Simulation summary

[r2SCAN-D4//ωB97X-D3(BJ)] gas-phase dissociation WCl5(SMe2) → WCl4(SMe2) + Cl (remark: not checked against measurements): bond dissociation energy at 0 K = 2.83 eV
[r2SCAN+rVV10] anatase TiO2 with 1 Zr for Ti in 8 formula units, (101) film at 0% biaxial strain, space group P-42m (remark: not checked against measurements): effective coordination number of Zr = 5.9, largest displacement of Zr from its ideal site = 0.00 Å, largest displacement of O from its ideal site = 0.12 Å
[B2GP-PLYP-D3(BJ)//ωB97X-D3(BJ)] gas-phase ion-pair formation e⁻ + SbMe2(iPr) → SbMe2⁻ + iPr⁺ + e⁻ (remark: not checked against measurements): thermochemical threshold energy at 0 K = 8.75 eV
[HSE06 on r2SCAN geometries] amorphous InGaZnO4 generated with a cooling rate of 270 K/ps, H atom (neighbours Ga at 1.59 Å (which has 3 O), In at 2.36 Å (4 O); nearest O at 2.55 and 2.58 Å) at an O vacancy holding one H (charge +1; as H on metal; the missing O was bonded to 2 In, 1 Ga and 1 Zn; nearest metals Ga at 1.8 Å, Zn at 2.2 Å, In at 2.6 Å, In at 2.8 Å and Ga at 3.3 Å) (remark: such values missed their lab check, which had only other elements; a learned potential made the glass): quadrupole coupling C_Q of ²H = 0.067 MHz, field-gradient asymmetry η = 0.16
[detailed balance with unit sticking on r2SCAN+rVV10//rev-vdW-DF2] BH2OC(CF3)(CHC(CF3)(O)) adsorbed on Ir(111) (remark: the same calculation in rev-vdW-DF2 missed its lab check on binding energies; a bond is so stretched that an adsorbate may be little more than its pieces; some starts fell apart, so it may be short-lived): log10 of the desorption rate constant in s⁻¹ (200 °C) = -11.1, log10 of the desorption rate constant in s⁻¹ (300 °C) = -5.8, log10 of the desorption rate constant in s⁻¹ (400 °C) = -2.2
[r2SCAN+rVV10] amorphous SiO2 with 4.1 OH/nm², reaction [C11H19O2]* + Mo(CO)6 → [C11H19O2]Mo(CO)5* + CO at a full inhibitor layer of 2,2,6,6-tetramethyl-3,5-heptanedione (enol) (bound by Hthd + OH* → C11H19O2* + H2O; 1.4 per nm²), 1.45 nm² cell (remark: an unconfirmed saddle; one patch of a glass that a learned potential made; the reference layer relaxed to a lower form; the slab has a lower form): Bader charge of the reacting O atom at the transition state = -1.20 e, Bader charge of the reacting Mo atom at the transition state = 1.47 e, Bader charge of the reacting C atom at the transition state = 1.15 e
[B2GP-PLYP-D3(BJ)//ωB97X-D3(BJ)] the gas-phase dissociative electron attachment e⁻ + SnCl4(thf) → SnCl4⁻ + THF, thf: tetrahydrofuran (remark: not checked against measurements): thermochemical threshold energy at 0 K = -1.85 eV
[HSE06 ΔSCF on r2SCAN geometries] amorphous In-Ga oxide (In:Ga = 1:1), In atom (neighbours O at 2.09, 2.14, 2.14, 2.19 and 2.28 Å; nearest metal In at 3.03 Å; 3.03 Å from the defect) at interstitial H (charge +1; as a hydroxyl; nearest metals In at 2.6 Å, In at 2.7 Å, In at 2.7 Å, In at 3.0 Å and Ga at 3.0 Å) (remark: not checked against measurements; a learned potential made the glass; includes a lasting rearrangement of the glass; without the cell's charged background, about 0.2 eV higher per unit of positive charge): core-level In 3d binding-energy shift (relative to its element's mean in the defect-free film) = 0.74 eV
[scalar-relativistic Hartree-Fock] two-atom system of uncharged Al and As in free space, lowest electronic state found, classical scattering by the repulsive part of the potential, by centre-of-mass energy (remark: not checked against measurements): momentum-transfer cross section (at 100 eV) = 3.22 Å², momentum-transfer cross section (at 300 eV) = 1.84 Å², momentum-transfer cross section (at 1000 eV) = 0.930 Å², momentum-transfer cross section (at 3000 eV) = 0.426 Å²
[ωB97X-D3(BJ)] gaseous InMe2F, name: fluorodimethylindium: In-C distance (center to ligand) = 2.123 Å, In-F distance = 1.983 Å, C-In-C angle = 143 degrees, smallest C-In-F angle = 108 degrees, largest C-In-F angle = 109 degrees
[rev-vdW-DF2] decomposition of chemisorbed or physisorbed AlCl2F to surface-bound AlCl2 and F on Al/Ni-terminated NiAl(110) (remark: this method missed its lab check): activation barrier from the adsorbed reactant = 0.67 eV, energy of the transition state relative to the gas-phase reactant = -1.11 eV
[r2SCAN + Landauer transport] (30-32)[1-210] symmetric tilt grain boundary of hcp Ti (remark: this method missed its lab check; may depend on the cell's size): specific resistance = 1.99 fΩ m², mean electron reflection probability = 54.6 %, Landauer conductance per area = 0.2747 ×10¹⁵ S/m²